Calculated properties

According to r2SCAN with spin-orbit coupling, Bi2SeS2 (space group R3m) has a CBM spin splitting (r2SCAN) of 60 meV, a linear spin-splitting coefficient at the conduction band minimum (r2SCAN) of 1.49 eV Å, a Rashba character of the spin texture around the conduction band minimum in r²SCAN of 100 %, a fraction of the CBM spin texture along a single axis (r2SCAN) of 50 %, a r2SCAN overall share of conduction-band-edge spins along a single axis of 50 % and a ΔE_valley (VBM, r2SCAN) of 0.000 meV.